Computed values

At the one-shot HSE06 on r2SCAN+rVV10 orbitals and geometries level, a freestanding (010)-oriented Hf0.5Zr0.5O2 thin film 4 cation layers thick, cut from the ferroelectric orthorhombic Pca2_1 phase (polarization along the c axis, alternating Hf/Zr layers, coverage of 2 H2O per 27 Å² on each surface) (remark: the same calculation in r2SCAN+rVV10 missed its lab check) shows a surface energy (mean of both faces, relative to the crystal and free H2O at 0 K) of -0.06 J m-2.